First-principles data

Calculations on nitrogen incorporated on the sulfur sublattice in wurtzite-stannite copper cadmium germanium sulfide (crystallographic site 2a located at 0, 0.7, 0.35) with r2SCAN with HSE06 band edges (remark: further charges may be stable) yield a charge-state transition level (0/-) referenced to the VBM of 0.49 eV and a charge-state transition level (0/-) under the CBM of 1.18 eV.
With r2SCAN with HSE06 band edges, we obtain for cobalt incorporated on the scandium sublattice in yttrium orthoscandate (P6$_{3}$cm, no. 185) a charge-state transition level (-/2-) referenced to the VBM of 4.61 eV and a charge-state transition level (-/2-) under the CBM of 0.26 eV.
With HSE06 hybrid DFT, we obtain for a random substitutional alloy of Cu$_{2}$CdSi$_{0.625}$Ge$_{0.375}$S$_{4}$ (Pmn2$_{1}$, no. 31) a calculated energy gap including spin-orbit interaction of 2.04 eV and a calculated bandgap bowing coefficient b of 0.18 eV.
Calculations on a selenium-on-mercury antisite in ordered Mg$_{0.5}$Hg$_{0.5}$Se (P3m1, no. 156) with r2SCAN+rVV10 with HSE06 band edges (remark: further charges may be stable) yield an unpaired electron number in the q = +2 state of 0.00, an unpaired electron number in the q = +1 state of 1 and an unpaired electron number in the q = 0 state of 0.00.
With HSE06 hybrid DFT, we obtain for Y on Hf's site next to interstitial H in HfSiO4 (I41/amd) a pair binding energy (positive = bound) for Fermi energy at the valence band edge of 0.23 eV, a pair binding energy (positive = bound) for Fermi energy at mid-gap of 0.50 eV, a pair binding energy (positive = bound) for Fermi energy at the conduction band edge of -0.26 eV and a pair binding energy (positive = bound) for neutral pair from neutral constituents of 6.29 eV.
With r2SCAN meta-GGA, we obtain for the (101) surface of tetragonal lanthanum orthoniobate (LaO termination above O, from the bulk band edges) an electron affinity of 0.93 eV.
Calculations on hydrogen in an interstitial position in Sb$_{2}$Te$_{2}$S (R$\bar{3}$m, no. 166) with DD-RSH-CAM yield a charge-state transition level (+/0) referenced to the VBM of 0.31 eV and a charge-state transition level (+/0) under the CBM of 0.00 eV.
With r2SCAN+rVV10 with HSE06 band edges, we obtain for I on Te's site in rock-salt PbTe (Fm-3m) (in the growth that favours it most) (remark: further charges may be stable) a defect formation energy of the +1 charge state for E$_{F}$ at the valence band edge of -0.63 eV and a defect formation energy of the 0 charge state for E$_{F}$ at the valence band edge of 0.52 eV.
With r2SCAN meta-GGA, we obtain for the (100) surface of Al8Ge (I4/mmm) (ending in 3 Al over 3 Al) an E$_{vac}$ − E$_{F}$ of 4.09 eV.
With r2SCAN meta-GGA, we obtain for the (310) surface of Ti$_{3}$MoN$_{4}$ (Pm$\bar{3}$m, no. 221) (a half layer of Ti$_{2}$N$_{2}$ termination above TiMoN$_{2}$) an E$_{vac}$ − E$_{F}$ of 3.05 eV.
With RPA+ on r2SCAN's orbitals, we obtain for migration of the oxygen vacancy in rhombohedral lithium metatantalate (charge state +2) (remark: not checked against measurements) an activation barrier for one jump of 2.83 Å (third-shortest jump length) of 1.00 eV.
With r2SCAN+rVV10, we obtain for a neutral vacant oxygen site in C$_{8}$H$_{12}$O$_{4}$ (P$\bar{1}$, no. 2) (2i site at (0.49, 0.78, 0.25), O-rich conditions) an E$_{f}$ (unrelaxed) of 5.55 eV and a ΔM$_{tot}$ of 0.0 μ_B.